compound & space group & functional & remark & E_f [eV/atom] \\
\hline
Hf3Zr2N5 & R-3m & PBE & - & -1.77 \\
EuGe2-type SrGe2 & - & r2SCAN & - & -0.57 \\
TiSiN & I-4m2 & PBEsol & doubtful: it includes the strain energy of another functional's geometry & -0.71 \\
Cs4Si3Te3 & Fmm2 & LAK & doubtful: it includes the strain energy of another functional's geometry & -0.40 \\
orthorhombic La4N2Te3 & Pnnm & PW91 & doubtful: it includes the strain energy of another functional's geometry & -1.59 \\
CaMgHf2P4 & P4/mmm & r2SCAN & - & -1.11 \\
trigonal Hf3Ta2S6Se4 & P3m1 & r2SCAN & doubtful: it includes the strain energy of another functional's geometry & -1.41 \\
θ-Ga2Cu & P4/mmm & PBE & - & 0.02 \\
hexagonal LaPt2B & P6_222 & SevenNet-l3i5 (machine-learned potential) & - & -0.94 \\
cubic ZrNbF6 & Fm-3m & PBE & - & -3.15 \\
rhombohedral MoAg & R-3m & LDA & - & 0.46 \\
rhombohedral LuYAl2O6 & R32 & SCAN & doubtful: it includes the strain energy of another functional's geometry & -3.71 \\